First-principles data

DFT (r2SCAN) gives Ca3STe2 (P63/mmc, #194) a cell volume per atom of 29.4 Å^3/atom.
hybrid DFT (HSE06) predicts that a (101)-oriented film of Sc2Sb (roughly 7 Å in thickness, outermost Sc sites occupied by Cu) has an electron work function of 4.16 eV.
hybrid DFT (HSE06) gives Ca4Mg3 (11-20) (R-3, #148) (film 14.9 angstroms in thickness) an average DOS within approximately ±0.2 eV of the Fermi level of 0.776 states/eV per atom.
DFT (r2SCAN) predicts that CoCrP2 (001) (P21/m, #11) (film 5.8 angstroms in thickness) has an average DOS within approximately ±0.2 eV of the Fermi level of 0.423 states/eV per atom, a DOS spin polarization near EF of 40.82 % and a maximum site-projected spin moment of 2.595 μB.